DFT results

r²SCAN run on MgInZrN3 (space group C2/m) finished: V/N = 11.9 Å³ per atom
r²SCAN run on PmUSn3 (space group Pmma) (remark: 4f moments left out) finished: maximum local moment m_max = 2.55 μB, magnetisation μ0M = 0.00 T, absolute spin polarisation at the Fermi level = 0.00 %, energy of the lowest non-ferromagnetic order relative to the ferromagnetic state = -49 meV per magnetic atom
r²SCAN run on Cs2NiAs2 (space group Pmma) finished: V/N = 35.9 Å³ per atom
r2SCAN+U run on KCoO2 (space group I-42d) finished: shear modulus of elasticity = 28 GPa, E-modulus = 73 GPa
r2SCAN+rVV10 run on InNbRuS5 (space group I-4) finished: mass density = 4.92 g cm⁻³, energy relative to competing phases = 102 meV per atom, cohesive energy Ec = 4.79 eV per atom
r²SCAN run on Si8B12P (space group P-1), no spin finished: formation enthalpy = -0.06 eV per atom
HSE run on LiCuTe (space group F-43m) finished: calculated Eg (direct) = 2.14 eV, calculated band gap including spin-orbit coupling = 1.75 eV
r²SCAN run on Sr2CoRh3 (space group R-3m) finished: net magnetic moment μ = 0.00 μB per atom